DFT results

| Crystal | Case | Theory | Remark | Free-surface segregation energy from its most stable form, off the lattice sites beside an empty Cu site, in bulk CuAl2 (negative if bound) (solute on the CuAl2 fracture surface) [eV] |
|---|---|---|---|---|
| Cl substituting for Cu at the coincidence interface of Al-terminated θ-CuAl2(001) with N-terminated WC-type TaN(0001) | one solute atom per 1.08 nm², matched at 3:15 surface cells, rotated by 15°, TaN strained by 0.1% and -3.7% | r2SCAN meta-GGA | not checked against measurements; an idealized interface, with no sites tried inside the TaN; the fracture surfaces are metastable; may depend strongly on the coverage; the conductor would break within itself first | -4.50 |